First-principles data

crystal & case & theory & remark & Cl 2p3/2 core-level binding energy (CLBE, from the surface's pre-adsorption vacuum level, aligned to one measured peak) [eV] \\
\hline
hydroxylated monoclinic ZrO2(-111) surface (4.5 bridging OH/nm²) & Cl atom (bonded to Si, and to Zr of the surface; one of 2 alike) of intact adsorbed SiCl4, at a coverage of 0.75/nm² & HSE06 ΔSCF on r2SCAN+rVV10 geometries & its lab check passed, but had no case like this; partly dissociated, with a bond stretched by over 18%; a bond of the surface opens & 203.28 \\
bare monoclinic HfO2(-111) & Cl atom (bonded to 2 Hf of the surface) of the adsorbed product of the step SiCl4 → SiCl3* + Cl*, coverage 0.76 per nm² & r2SCAN ΔSCF on r2SCAN+rVV10 geometries & its lab check passed, but had no case like this; the product may have lower forms & 203.41 \\
La2O3(0001) (hexagonal, hydroxylated, 10.0 OH/nm²) & Cl atom (in Cl5Si2; bonded to Si) of the adsorbed product of the step O-H* + Si2Cl6 → O-Si(SiCl3)Cl2* + HCl (SiCl3 = trichlorosilyl), at a coverage of 0.83/nm² & HSE06 ΔSCF on r2SCAN+rVV10 geometries & its lab check passed, but had no case like this; one of several forms of this termination; the surface is metastable, as it has a lower form; the product may have lower forms; a little less sure, as it converged slowly & 201.87 \\
hydroxylated wurtzite ZnO(0001), with 5.6 bridging OH per nm² & Cl atom (bonded to Zn of the surface) of reacted AlCl3 (split into AlCl2 (on O and Zn) and Cl (on Zn)), coverage 0.92 per nm² & HSE06 ΔSCF on r2SCAN+rVV10 geometries & its lab check passed, but had no case like this; the slab has an unscreened polarization field; the slab's own field lowers the top's lines by roughly 0.2 eV against the substrate's; other products may be lower & 201.45 \\
2×1-reconstructed Si(100) slab with both atoms of every dimer singly Cl-terminated & surface Cl atom (bonded to Al of the adsorbate; 2.5 Å above the adsorbate-free surface's top heavy atom) beside reacted AlMeCl2 (split into AlCl3 (with Cl from the slab, with no bond to the surface) and CH3 (on Si)), at a coverage of 0.85/nm² & PBEsol ΔSCF on r2SCAN+rVV10 geometries & its lab check passed, but had no case like this; other products may be lower & 204.82 \\